Simulation summary

With transition-state theory on r2SCAN+rVV10, we obtain for the reaction N-H* + RuCp2 → N-Ru(C5H5)* + CpH (RuCp2 = bis(cyclopentadienyl)ruthenium) on β-phase Si3N4(0001) covered by 6.0 OH and 6.0 NH per nm² (in-plane cell area 1.50 nm², pressure of the gas 10 Pa) (remark: this method missed its lab check on sticking probabilities; a higher saddle may lie on the way; a lower path may exist; a structure isn't fully relaxed; the slab has a lower form; with estimated vibrations) a lg(A/s⁻¹) for the forward reaction of the adsorbed reactant, T = 250 °C of 12.6 and a lg(k/s⁻¹) for the reaction starting from the adsorbed state, 250 °C of -14.1.
With transition-state theory on rev-vdW-DF2//r2SCAN+rVV10, we obtain for the reaction [C2H2N3]* + HfCp(NMe2)3 → NMe2* + [C2H2N3]Hf(C5H5)(NMe2)2 (HfCp(NMe2)3 = (cyclopentadienyl)tris(dimethylamido)hafnium) at a full inhibitor layer of 1,2,4-triazole (bound by triazole + OH* → C2H2N3* + H2O; 3.4 per nm²) on amorphous SiO2 with 4.1 OH/nm² (in-plane cell area 1.45 nm², pressure of the gas 10 Pa) (remark: not checked against measurements; a higher saddle may lie on the way; an unconfirmed saddle; one patch of a glass that a learned potential made; the by-product is still bonded; the slab has a lower form; with estimated vibrations) a common logarithm of the rate coefficient for the reverse process (per second) at 250 °C of 8.0.
Calculations on the reaction Ta(NMe2)5 → Ta(NMe2)4* + NMe2* (Ta(NMe2)5 = pentakis(dimethylamido)tantalum) at a full inhibitor layer of aniline (bound by aniline → C6H6N* + ½ H2; 2.0 per nm²), less one molecule per cell, on W(110) (clean surface) (in-plane cell area 1.48 nm², pressure of the gas 10 Pa) with transition-state theory on optB88-vdW//r2SCAN+rVV10 (remark: not checked against measurements; a lower path may exist; a product has no bond to the surface, and might desorb; with estimated vibrations) yield a common logarithm of the rate coefficient for the reverse process (per second) at 250 °C of 3.7.
With B2GP-PLYP-D3(BJ)//ωB97X-D3(BJ), we obtain for the gas-phase DEA reaction e⁻ + SnS → Sn⁻ + S (remark: not checked against measurements) a thermodynamic threshold (T = 0 K) of 3.75 eV.
With rev-vdW-DF2, we obtain for TiI3 adsorbed on Al-terminated Al3Ti(110) (remark: this method missed its lab check) a surface binding energy of the adsorbate, E_b (negative if bound) of -3.04 eV and a formation energy (reference species: Ti(s), HI(g), H2(g)) of -5.44 eV.
Calculations on an O atom (bonded to 1 In, 1 Ga and 2 Zn; 3.94 Å from the defect) at an O vacancy (charge 0; the missing O was bonded to 1 In, 1 Ga and 1 Zn; nearest metals In at 1.6 Å, Ga at 1.6 Å, Zn at 2.7 Å, Zn at 3.1 Å and Ga at 3.4 Å) in amorphous InGaZnO4 with HSE06 on r2SCAN geometries (remark: such values missed their lab check; a learned potential made the glass; the sign means little, as η is near 1) yield a ¹⁷O quadrupolar coupling constant C_Q of 3.66 MHz.
With PBEsol on r2SCAN geometries, we obtain for a neutral Ti-site vacancy in pentatitanium trisilicide (P63/mcm, No. 193) (remark: not checked against measurements) a formation energy relative to bulk Ti of 3.00 eV.
Calculations on an O interstitial in ferroelectric orthorhombic hafnium(IV) oxide (charge +1, spin 1/2, about C1 symmetry, nucleus: Hf with 8 O at 2.04 to 2.30 Å, 2.19 Å from the atom with the most spin) with HSE06 (remark: this charge is never the stable one; the electron may be partly the host's own) yield a local spin population from Voronoi analysis of -0.008 electrons, an integrated p spin density inside the atomic PAW sphere of -0.001 electrons and an integrated d spin density inside the atomic PAW sphere of -0.007 electrons.
Calculations on a free-standing (101) film of 6 cation layers cut from rutile (P42/mnm) SnO2 (with 1 × (O added as a peroxide) on each face per 27 Å² cell) with r2SCAN+rVV10 (remark: not checked against measurements; the k-mesh can miss a band edge) yield an average ionization potential of the two surfaces of 7.63 eV, an electron affinity averaged over both surfaces of 6.62 eV and a calculated band gap (counting any surface states) of 1.01 eV.
With a mean-field microkinetic model on RPBE//rev-vdW-DF2 (worse than guessing on published processes), we obtain for thermal ALD of Mo on Mo(321) using Cp2MoH2 followed by O3 (doses: 10 Pa for 2 s then 100 Pa for 10 s, with 5 s purges) (remark: this model missed its lab check; every site acts as a step edge in the model; the precursor already loosens a ligand as it lands; the model has no sink for the precursor's carbon, so any that stays limits growth; saturation is unsure, as dense layers rebuild the surface; self-limited growth; the outcome rests on a by-product's vapour pressure, which is very unsure) a net per-cycle Mo growth at 300 °C of 1.3 atoms/nm².
Calculations on an O atom (bonded to 3 In and 1 Ga at 1.93 to 2.26 Å) in amorphous In-Ga-Zn oxide (In:Ga:Zn = 2:1:1) (defect-free, quenched sample 6) with LAK on r2SCAN geometries (remark: such values missed their lab check; a learned potential made the glass) yield a ¹⁷O quadrupolar coupling constant C_Q of 1.64 MHz.
Calculations on Pt on Mg's site in MgO (Fm-3m) (in the growth that favours it most, with chemical potentials relative to the elements of 0 eV for Pt and -4.83 eV for Mg) with r2SCAN with HSE06 band edges (remark: not checked against measurements) yield a formation energy at the VBM for charge state +2 of -3.37 eV, a formation energy at the VBM for charge state +1 of -0.64 eV, a formation energy at the VBM for charge state 0 of 2.70 eV, a formation energy at the VBM for charge state -1 of 7.69 eV, a formation energy at the VBM for charge state -2 of 13.20 eV and a defect formation enthalpy with the Fermi energy at midgap of 2.63 eV.
With HSE06, we obtain for V_In–H complex near the a-HfO2/a-In2O3 interface (distance from interface 1 into the amorphous In2O3: 3.0 Å) (remark: one site in one model; includes a wider rearrangement of the stack; a broken-symmetry spin state; its depth differs with its charge; this method missed its lab check) a thermodynamic transition level ε(+3/0) relative to the valence band maximum of amorphous In2O3 of 1.01 eV.
Calculations on polar orthorhombic ZrO2 (space group 29) with cation-site Al at 6.25% and compensating O vacancies on 1.56% of the O sublattice (in-plane cell vectors of the polar phase's (001) plane scaled by -1% biaxial strain, own orientation of lowest energy, one special quasi-random Zr30Al2O63 cell) with LDA (remark: not checked against measurements) yield a total energy difference with respect to the Pca2_1 ferroelectric film of 0.0 meV per formula unit.
Calculations on TiI2* → TiI* + I* on Si-terminated TiSi(210) (b < c < a) with harmonic transition-state theory on rev-vdW-DF2 (remark: this method missed its lab check on barriers) yield a base-10 logarithm of the forward reaction rate constant in s⁻¹ at 200 °C of 0.2, a base-10 logarithm of the forward reaction rate constant in s⁻¹ at 300 °C of 2.4, a base-10 logarithm of the forward reaction rate constant in s⁻¹ at 400 °C of 4.0 and a log10 of the reverse rate constant in s⁻¹ at 300 °C, per site at unit coverages of 10.6.
With a mean-field microkinetic model on optB88-vdW//rev-vdW-DF2 (worse than guessing on published processes), we obtain for thermal ALD of TiAl on Al-terminated γ-TiAl(110) from TiI4, then AlH(CH3)2 (doses: 10 Pa for 2 s then 100 Pa for 10 s, with 5 s purges) (remark: this model missed its lab check; some by-products' volatility is assumed; saturation is unsure, as dense layers rebuild the surface; self-limited growth, off the film's composition, with solid TiC favoured; the amount may depend on the film's assumed reach) a net per-cycle Al growth at 300 °C of 23 atoms/nm² and a net per-cycle Ti growth at 300 °C of 7.7 atoms/nm².
With optB88-vdW//rev-vdW-DF2, we obtain for CH3CHCO/Co(0001) (remark: the same calculation in rev-vdW-DF2 missed its lab check on binding energies) a ΔG_ads (harmonic approximation, 200 °C, 10 Pa) of -0.22 eV, a ΔG_ads (harmonic approximation, 300 °C, 10 Pa) of 0.06 eV and a ΔG_ads (harmonic approximation, 400 °C, 10 Pa) of 0.34 eV.
With LAK on r2SCAN geometries, we obtain for an In atom (bonded to 6 O at 2.08 to 2.28 Å) in amorphous In2O3 (pristine, quenched model 2) (remark: such values missed their lab check, which had only other elements; a learned potential made the glass) a ¹¹⁵In NQCC (C_Q) of 193 MHz.
With r2SCAN, we obtain for the Σ43 (335)[1-10] symmetric tilt grain boundary in diamond-cubic C a nearest-neighbor C-C distance of 1.47 Å.
Calculations on an interstitial H2O (molecular or as 2 OH) in a-In-Ga-Zn-O with In:Ga:Zn = 4:1:1 (at a site beside a void where it rests at charge 0 as two hydroxyls, with O bonded to Ga at 2.04 Å, In at 2.34 Å, In at 2.38 Å, and O bonded to In at 2.21 Å, In at 2.24 Å, In at 2.28 Å) with HSE06 (relaxed in HSE06) (remark: a learned potential made the glass; not checked against measurements, and a related check on crystals missed; one site in one model) yield an energy of the dissociated state (two OH groups) relative to the molecular state of -0.70 eV.
With RPBE//r2SCAN+rVV10, we obtain for the reaction O-H* + BCl3 → O-BCl2* + HCl (first ligand exchange) on hydroxyl-terminated α-Al2O3(0001), 15.3 bridging OH per nm² (surface supercell of 1.37 nm²) (remark: not checked against measurements; other bonds change too) a reaction energy ΔE, separated reactants → separated products of -0.13 eV, a product-complex energy relative to the separated reactants (products adsorbed, not yet desorbed) of -0.30 eV and a desorption energy of the gaseous product of 0.16 eV.
Calculations on the gas-phase ion-pair formation e⁻ + Sn(iPr)(NMe2)2 → Sn(NMe2)2⁻ + iPr⁺ + e⁻ with r2SCAN-D4//ωB97X-D3(BJ) (remark: not checked against measurements) yield a thermodynamic threshold (T = 0 K) of 7.45 eV.
Calculations on a single Ru adatom on I-covered Cu(111) (θ_I = 0.25 ML) with r2SCAN+rVV10 (remark: this method missed its lab check on metal adatoms; the adatom is metastable, as it's lower once it enters or rearranges the surface; functionals disagree on its spin; the added element's arrangement is assumed) yield an adsorption energy relative to the free atom (negative = bound) of -4.211 eV.
With rev-vdW-DF2, we obtain for an adlayer of hfac on Ru(0001) (1.59 nm² cell, hfac: hexafluoroacetylacetonate) (remark: not checked against measurements) an E_form per adsorbate (average), coverage 0.6 nm⁻², gas-phase references H2O, CH4, HF and H2 of 7.63 eV, an E_form per adsorbate (average), coverage 1.3 nm⁻², gas-phase references H2O, CH4, HF and H2 of 7.63 eV, an E_form per adsorbate (average), coverage 1.9 nm⁻², gas-phase references H2O, CH4, HF and H2 of 7.68 eV, an E_form per adsorbate (average), coverage 2.5 nm⁻², gas-phase references H2O, CH4, HF and H2 of 8.15 eV and an E_form per adsorbate (average), coverage 3.1 nm⁻², gas-phase references H2O, CH4, HF and H2 of 8.56 eV.